compound & case & functional & remark & core-level Mo 3d binding-energy shift (relative to the same atom without the defect) [eV] \\
\hline
Mo(110)/a-Al2O3/Mo(110) (+6.2 O/nm²) & Mo atom (bonded to 3 O at 2.18 to 2.40 Å and 7 Mo at 2.63 to 3.29 Å; 3.1 Å from the defect's centre; in the electrode's outer plane) at La on Mo's site (0.6 Å outside the electrode's outer plane) in a stack & r²SCAN ΔSCF & atoms' shifts narrowly missed their lab check; one small model of the interface; the stack has a lower, rebuilt form & -0.17 \\